polar orthorhombic (Pca21) HfO2, (011) film at -2% biaxial strain; r2SCAN+rVV10; mean BEC of Hf 5.21 e; mean BEC of O -2.61 e